Calculated properties

The (011̄5) surface plane of rhombohedral Y₃N₂ (yttrium nitride) in R3̄m, No. 166 was studied in r2SCAN+rVV10, where its surface energy γ equals 1.22 J/m^2.

The (111̄) surface plane of tetragonal BaTl₈ intermetallic in I4/mmm, No. 139 was studied in r2SCAN+rVV10, where its surface energy γ equals 0.53 J/m^2.

The (103) surface plane of tetragonal MgAs₄ (magnesium arsenide) in P4₁2₁2, No. 92 was studied in r2SCAN+rVV10, where its surface energy γ equals 0.80 J/m^2.

Within r2SCAN meta-GGA, the (0001) surface plane of rhombohedral Zr₄CuC₂N in R3̄m, No. 166 is found to have a surface energy γ of 1.58 J/m^2.

The (041) surface of KPd5Sb3 in Cmcm was studied in r2SCAN meta-GGA, where its surface energy γ equals 0.79 J/m^2.

Within r2SCAN+rVV10, the (100) surface of NaCuZrSe3 in Pnma is found to have a surface energy γ of 0.38 J/m^2.

Within r2SCAN meta-GGA, the (001) surface plane of tetragonal Mg₄Ag₅Cd intermetallic in P4/mmm, No. 123 is found to have a surface energy γ of 1.03 J/m^2.

The (100) surface of HgAu4Ge2S7 in Cc was studied in r2SCAN meta-GGA, where its surface energy γ equals 0.13 J/m^2.

Within r2SCAN meta-GGA, the (101̄0) surface plane of trigonal Rh₂AlSi₂ (rhodium aluminum silicide) in P3̄m1, No. 164 is found to have a surface energy γ of 1.45 J/m^2.

The (145̄0) surface plane of rhombohedral Ce₃Rh₄ intermetallic in R3̄, No. 148 was studied in r2SCAN meta-GGA, where its surface energy γ equals 1.07 J/m^2.

The (001) surface plane of tetragonal Na₂ZnV₂O₇ (sodium zinc vanadium oxide) in P4̄2₁m, No. 113 was studied in r2SCAN meta-GGA, where its surface energy γ equals 0.29 J/m^2.

Within r2SCAN meta-GGA, the (101) surface plane of tetragonal SrPd₂Zn₂ intermetallic in I4/mmm, No. 139 is found to have a surface energy γ of 1.05 J/m^2.

The (011̄2) surface plane of rhombohedral Ra₃In₄O₉ (radium indium oxide) in R3̄m, No. 166 was studied in r2SCAN meta-GGA, where its surface energy γ equals 0.80 J/m^2.

Within r2SCAN+U, the (011̄) surface plane of triclinic Mg₄Mn₅Te₃O₁₈ in P1̄, No. 2 (remark: may be polar) is found to have a surface energy γ of 1.10 J/m^2.

The (331) surface plane of cubic MgPtIn intermetallic in F4̄3m, No. 216 was studied in r2SCAN+rVV10, where its surface energy γ equals 1.18 J/m^2.

Within r2SCAN meta-GGA, the (013) surface plane of orthorhombic BaNd₂CoO₅ (barium neodymium cobalt oxide) in Immm, No. 71 is found to have a surface energy γ of 0.90 J/m^2.